compound  symmetry  case  functional  remark  result  observed
RuAl  R-3m  neutral ruthenium-on-aluminum antisite, in-plane strain: -1.5% biaxial, plane: (111), cell size: 32 atoms, μ_Ru at the Ru-rich limit  PET-OMat-S (machine-learned potential)  -  formation energy E_f 0.6 eV  -
C1b MnPtSb  -  neutral manganese monovacancy, 24-atom simulation cell, with respect to the elemental phases  PBEsol  -  formation energy E_f 0.8 eV  -
MnP-type NiGe  -  (001) face, slab thickness = 8.6 Å  LDA  doubtful: it includes the strain energy of another functional's geometry  E_surf 1.9 J/m^2  -
WNi  P4/mmm  -  PET-OMat-S (machine-learned potential)  -  mean atomic volume 13 Å3/atom  -
w-BN  -  neutral nitrogen monovacancy, nitrogen-rich, 48 atoms/cell  SevenNet-l3i5 (machine-learned potential)  -  formation energy E_f 5.9 eV  -
GaAlN2  P3m1  (11-20) face, slab thickness = 9.4 Å  PBE  doubtful: the cell isn't fully relaxed  EA 3.6 eV  -
Ti2CN  R-3m  (11-20) face, slab thickness = 6.0 Å  r²SCAN  doubtful  density of states within about 0.2 eV of the Fermi energy 0.525 states/eV per atom  -
SnSiO4  Cmmm  (010) surface, 9.8 Å film  r²SCAN  -  ionization energy 7.3 eV  -
ZrMoS4  Pmmn  atomically thin sheet, 1 layer thick  PBE+D3(BJ)  -  average nearest-neighbor distance 2.450 angstrom; thickness excluding van der Waals radii 3.206 angstrom; a 3.314 angstrom; lattice parameter b 5.857 angstrom  -
In5GaAs6  Cm  (010) face, slab thickness = 6.5 Å  r²SCAN  -  ionization energy 5.1 eV  -
Cu2InGaO4  P-3m1  (10-10) surface, 8.2 Å film  PBEsol  -  ionization energy 5.0 eV  -
rock-salt LiCl  Fm-3m  Se substituting for Cl, 1 in 27  PBE+D3  doubtful: it includes the strain energy of another functional's geometry  substitution energy 3.9 eV  -
alpha-MoTe2  -  atomically thin sheet, 1 layer thick  optB88-vdW  -  ionization energy 5.1 eV  MoTe2 (P63/mmc): ionisation energy = 4.9 eV ((0001) face, photoemission)
Ga5AlN3P3  P3m1  carbon at the nitrogen position (next to 4 Ga), substituted fraction x = 1/12  WC  doubtful: it includes the strain energy of another functional's geometry  substitution energy 1.3 eV  -
ZnSiO3  Imm2  neutral Zn vacancy, 30-atom cell, from the pure elements  SevenNet-0+D3(BJ) (machine-learned potential)  -  formation energy E_f 5.0 eV  -
β-SrSi2  I41/amd  (100) face, slab thickness = 8.8 Å  PET-OMat-S (machine-learned potential)  -  E_surf 0.7 J/m^2  -
Hf3MoN2  C2  -  r²SCAN  -  calculated energy gap 0.0 eV  -
Si7C  P-1  N substituting for C, 1 in 4  optB88-vdW  -  density of states within about 0.4 eV of the Fermi energy 0.123 states/eV per atom  -
YScSi2O7  C2  -  HSE06  -  calculated energy gap 6.6 eV  -
HfNbAlC  P-3m1  neutral C vacancy (next to 6 Nb), 32-atom cell  r²SCAN  -  mean radial displacement of the defect's first coordination shell (positive outward) 0.019 angstrom; maximum host-atom displacement 0.020 angstrom  -
C54 TiGe2  Fddd  (100) surface, 6.3 Å film  PBE  -  E_surf 1.5 J/m^2  -
Ge4Si  Imma  -  PBEsol  -  a 3.988 angstrom; lattice parameter b 3.992 angstrom; unit-cell edge length c 28.07 angstrom  -
In2GaAlN4  Pm  -  PBEsol  -  enthalpy of mixing ΔH_mix from the Pm end members Ga3AlN4 and In3AlN4 -1.855 meV per atom  -
fluorite-type ScH2  Fm-3m  (110) surface, 6.7 Å film  r²SCAN  -  density of states within about 0.2 eV of the Fermi energy 0.260 states/eV per atom  -
GaAl2N3  P3m1  neutral Al vacancy (site 2 of 2), under +2% of biaxial strain in the (0001) plane ({111} on the underlying cubic axes), 24-atom cell  PBE  doubtful: the moment doesn't fit the electron count, so bands are partly filled on this k-mesh  net μ_spin per cell 2.054 μB; maximum atom-resolved spin moment 0.432 μB  -
ZrTa5C6  C2/m  -  PET-MAD-S 1.6 (machine-learned potential)  without LO-TO splitting  highest Γ-point phonon frequency 625 cm⁻¹  -
Nb4AsN3  C2  -  PET-MAD-S 1.6 (machine-learned potential)  -  G_VRH 138.9 GPa; Hill-averaged Young's modulus 350.4 GPa; maximum phonon frequency at Γ (simulation cell) 515.3 cm⁻¹; enthalpy of mixing ΔH_mix from the I41md end members NbN and NbAs 387.1 meV per atom; Poisson's ratio νH in the Hill approximation 0.261; longitudinal wave velocity of the polycrystalline aggregate 7.329 km s⁻¹  -
löllingite (FeAs2)  -  (100) face, slab thickness = 5.2 Å  r²SCAN  -  E_surf 1.4 J/m^2  -
Ta2O5  -  (010) slab, approximately 13 Å thick, with Se on the outermost O sites  LDA  -  calculated energy gap 0.0 eV  -
MgHgO2  P3m1  (11-20) surface, 8.4 Å film  PBEsol  -  calculated energy gap 1.0 eV  -
wurtzite GaSb  -  (11-20) face, slab thickness = 8.5 Å  r²SCAN  -  E_surf 0.5 J/m^2  -
Al4P3As  Cm  (010) face, slab thickness = 3.9 Å  PBE  doubtful: it includes the strain energy of another functional's geometry  E_surf 0.7 J/m^2  -